DFT results

Compound & Symmetry & Method & Magnetic moment [μB/atom] \\
\hline
Ni2CaSrO6 & P3m1, no. 156 & r2SCAN & 0.00 \\
SrCu2ZnO4 & P4/mmm & HSE06 & 0.00 \\
SnNa4Se4 & P-421c, no. 114 & PBE & 0.00 \\
Pt3MnMg2 & P4/mmm, no. 123 & r2SCAN & 0.00 \\
AgI & P-3m1 & r2SCAN+rVV10 & 0.00 \\
IrAsI & P-3m1, no. 164 & r2SCAN+D4 & 0.00 \\
LiSr6Lu17O32 & Pm & HSE06 & 0.00 \\
ZrMg2Br6 & P3m1, no. 156 & rev-vdW-DF2 & 0.00 \\
La2I3 & R-3m, no. 166 & PBE & 0.16 \\
Tc2MoSi & P4/mmm, no. 123 & r2SCAN & 0.00 \\
Cs2NaLiBr4 & P4/mmm & r2SCAN+rVV10 & 0.00 \\
L12 MnZn3 & Pm-3m & r2SCAN & 0.00 \\
SbSiSeS2 & P-1 & rev-vdW-DF2 & 0.00 \\
LiAlS2O8 & P1, no. 1 & r2SCAN & 0.00 \\
CsCrCl3 & Pm-3m & r2SCAN+rVV10 & 0.80 \\
Fe2CaO4 & P2/m, no. 10 & r2SCAN & 0.00 \\